According to DFT-PBEsol, neutral B(i) in Ta4Sr3O12 (Im-3) (38-atom cell, chemical potentials of the pure elements) has an energy of formation of 3.9 eV.
According to DFT-r2SCAN, a neutral La vacancy (8-fold site) in La3Sn4Bi (I4/mcm) (32-atom cell, from the pure elements) has an energy of formation of 2.6 eV.
According to DFT-HSE06, neutral Va(In) (site 2 of 7) in GaIn7PAs7 (P1) (32-atom cell, chemical potentials of the pure elements) (remark: doubtful: it includes the strain energy of another functional's geometry) has an energy of formation of 4.2 eV.
According to DFT-r2SCAN, neutral Ag(Cu) in CuAg2 (P4/mmm) (supercell size: 24 atoms, chemical potential limit: Ag-rich) has an energy of formation of 0.2 eV.
According to DFT-PBEsol, a neutral Ta vacancy (site 2 of 2) in TaWMoP3 (Pmm2) (48-atom cell, from the pure elements) has an energy of formation of 3.3 eV.
According to DFT (LDA), a neutral Sc-on-As antisite in Sc10Sb3As3 (P-62m) (32-atom cell, from the pure elements) (remark: doubtful: it includes the strain energy of another functional's geometry) has an energy of formation of 3.7 eV.
According to SevenNet-0 (machine-learned potential), neutral In(Mg) in In5Hf4Mg (P4/mmm) (40-atom cell, chemical potentials of the pure elements) has an energy of formation of 0.3 eV.
According to DFT-r2SCAN, neutral Zn(Al) in Al3Zn4 (P6_3/m) (supercell size: 28 atoms, chemical potential limit: Al-rich) (remark: doubtful) has an energy of formation of -0.2 eV.
At the DFT-HSE06 level, neutral Ag(In) (next to 3 Ag, 3 Au, 3 In and 2 Ni) in In2AgAuNi (P3m1) (30-atom cell, chemical potentials of the pure elements) (remark: doubtful: it includes the strain energy of another functional's geometry) shows an energy of formation of 0.5 eV.
At the DFT-PBEsol level, neutral Va(Si) in TiSi (Cmcm) (supercell size: 24 atoms, chemical potential limit: Ti-rich) shows an energy of formation of 1.2 eV.
According to OFR2, a neutral Al vacancy (site 2 of 3) in Ti2CuAl3 (P3m1) (24-atom cell, from the pure elements) (remark: doubtful: it includes the strain energy of another functional's geometry) has an energy of formation of 1.2 eV.
At the DFT (LDA) level, a neutral B interstitial in Ca4Cu (P-1) (30-atom cell, Cu-rich) (remark: doubtful: it includes the strain energy of another functional's geometry) shows an energy of formation of 0.8 eV.
According to PET-OMat-S (machine-learned potential), neutral Va(As) (next to 4 Al) in Al3InP2As2 (Amm2) (32-atom cell, chemical potentials of the pure elements) has an energy of formation of 4.0 eV.
At the DFT (LDA) level, neutral Li(i) in FeTlF6 (R-3) (32-atom cell, chemical potentials of the pure elements) (remark: doubtful: it includes the strain energy of another functional's geometry) shows an energy of formation of -4.0 eV.
At the DFT-PBEsol level, neutral Va(Zn) (site 1 of 5) in Zn5Mg2S7 (R3m) (42-atom cell, chemical potentials of the pure elements) (remark: doubtful) shows an energy of formation of 4.4 eV.
According to DFT-r2SCAN, neutral Va(Rh) (next to 6 Rh and 6 Ru) in Rh5Ru4 (I4/mmm) (supercell size: 27 atoms, chemical potential limit: Rh-rich) has an energy of formation of 2.5 eV.
According to DFT-r2SCAN, neutral Sb(Ga) in AlGa2PSb2 (I-4m2) (30-atom cell, chemical potentials of the pure elements) has an energy of formation of 1.7 eV.
According to PET-MAD-S 1.6+D3(BJ) (machine-learned potential), neutral Fr(i) in SnFrBr3 (Pm-3m) (35-atom cell, chemical potentials of the pure elements) has an energy of formation of -0.4 eV.
According to optB88-vdW, neutral Va(Ba) in Ni2Pt3Ba (P6/mmm) (36-atom cell, chemical potentials of the pure elements) (remark: doubtful: it includes the strain energy of another functional's geometry) has an energy of formation of 5.1 eV.
At the MACE-MPA-0 (machine-learned potential) level, neutral C(i) in hcp Cd (36-atom cell, chemical potentials of the pure elements) shows an energy of formation of 3.4 eV.
At the DFT-HSE06 level, neutral In(Al) in AlInPSb (P2_1/m) (32-atom cell, chemical potentials of the pure elements) (remark: doubtful: it includes the strain energy of another functional's geometry) shows an energy of formation of 0.8 eV.
According to r2SCAN+SOC, a neutral N interstitial in Ta4AlS8 (I-4m2) (26-atom cell, from the pure elements) (remark: doubtful: it includes the strain energy of another functional's geometry) has an energy of formation of 1.9 eV.
According to DFT-HSE06, a neutral Hg-on-Cd antisite (next to 2 S and 2 Te) in Cd2Hg2STe3 (Pmm2) (32-atom cell, from the pure elements) (remark: doubtful: it includes the strain energy of another functional's geometry) has an energy of formation of 0.8 eV.
At the MS-B86bl level, neutral Va(Ba) in GaAgMg2Ba (I4mm) (25-atom cell, chemical potentials of the pure elements) (remark: doubtful: it includes the strain energy of another functional's geometry) shows an energy of formation of 2.7 eV.
According to r2SCAN+SOC, neutral Sc(Pd) (next to 3 Mg, 6 Pd, 4 Sc and 1 Sn) in SnPd4Sc2Mg (R-3m) (32-atom cell, chemical potentials of the pure elements) (remark: doubtful: it includes the strain energy of another functional's geometry) has an energy of formation of 1.8 eV.
According to r2SCAN+rVV10, neutral Va(Tl) in TlRbClBr (P4/mmm) (32-atom cell, chemical potentials of the pure elements) has an energy of formation of 2.4 eV.
At the AM05 level, neutral Va(Co) in CoRuTa (P6_3/mmc) (36-atom cell, chemical potentials of the pure elements) (remark: doubtful: it includes the strain energy of another functional's geometry) shows an energy of formation of 1.2 eV.
At the WC level, neutral Va(Au) (next to 6 Au and 8 Zn) in Zn3Au4Ni (P4/mmm) (32-atom cell, chemical potentials of the pure elements) (remark: doubtful: it includes the strain energy of another functional's geometry) shows an energy of formation of 1.4 eV.
At the DFT-HSE06 level, a neutral Pt vacancy (site 2 of 3) in La2Pt4ZnGa3 (P-4m2) (30-atom cell, from the pure elements) (remark: doubtful: it includes the strain energy of another functional's geometry) shows an energy of formation of 1.7 eV.
At the MS0 level, a neutral Ga interstitial in Sc5Ga2Si (Fmmm) (32-atom cell, from the pure elements) (remark: doubtful: it includes the strain energy of another functional's geometry) shows an energy of formation of 1.0 eV.
At the DFT-r2SCAN level, neutral Va(Sb) (next to 4 In) in Al2In5P4Sb3 (Cm) (42-atom cell, chemical potentials of the pure elements) shows an energy of formation of 1.7 eV.
At the DFT-HSE06 level, a neutral C vacancy (site 2 of 6) in Ta3NbTi2C6 (P3m1) (48-atom cell, from the pure elements) (remark: doubtful: it includes the strain energy of another functional's geometry) shows an energy of formation of 0.6 eV.